Simulation summary

Formula & Space group & System & Theory & Remark & Result & experiment \\
\hline
C7H6FN3O4S2 & P1 & +1.2% biaxial strain in the (001) plane & HSE06+BSE & - & binding energy of the first direct exciton 1.715 eV; energy of the first bright exciton 3.217 eV; refractive index n at 589 nm with electron-hole interaction 1.859 & - \\
LiCN & Pnma & +2.4% shear strain between [001] and [010] & HSE06+BSE & - & binding energy of the first direct exciton 3.438 eV; energy of the first bright exciton 3.963 eV; refractive index n at 589 nm with electron-hole interaction 1.516 & - \\
krypton & Fm$\bar{3}$m & - & HSE06+BSE & doubtful: the result may owe much to the strain of another method's geometry & binding energy of the first direct exciton 2.051 eV; energy of the first bright exciton 6.593 eV; refractive index n at 589 nm with electron-hole interaction 1.469 & Kr (fcc, Fm-3m): exciton binding energy = 1.53 eV (Wannier series Rydberg, fitted for n >= 2); Kr (solid, Fm-3m): refractive index = 1.367 (at 589 nm, 67 K) \\
carbon disulphide & P4$_{2}$/mnm & at 4 GPa & HSE06+BSE & - & binding energy of the first direct exciton 1.088 eV; energy of the first bright exciton 2.246 eV & - \\
SrLa2ZrO6 & R-3 & - & HSE06+BSE & doubtful & binding energy of the first direct exciton 0.825 eV; energy of the first bright exciton 5.006 eV; refractive index n at 589 nm with electron-hole interaction 2.143 & - \\
C$_{5}$H$_{3}$ClN$_{2}$O$_{2}$ & P1 & at 4 GPa & HSE06+BSE & - & binding energy of the first direct exciton 2.344 eV; energy of the first bright exciton 2.666 eV & - \\
KTlCdZrS4 & I222 & - & HSE06+BSE & - & binding energy of the first direct exciton 0.385 eV; energy of the first bright exciton 3.044 eV; refractive index n at 589 nm with electron-hole interaction 2.758 & - \\
ScGaNb2O8 & P-1 & - & HSE06+BSE & - & binding energy of the first direct exciton 0.499 eV; energy of the first bright exciton 4.434 eV; refractive index n at 589 nm with electron-hole interaction 2.331 & - \\